DFT results

According to r²SCAN+rVV10, a gain peak (mostly the antisymmetric deformation of CH3 bonded to C) in the infrared difference spectrum (after less before, reacting groups only, field normal to the surface, 20 cm-1 line width) of the step O-H* + Hf(OEt)4 → O-Hf(OEt)3* + EtOH on α-cristobalite SiO2(101) with 4.9 single silanols per nm² (1.6 nm² cell) (remark: such values missed their lab check in r2SCAN+rVV10; the product may have lower forms) has a wave number (harmonic) of 1474 cm-1.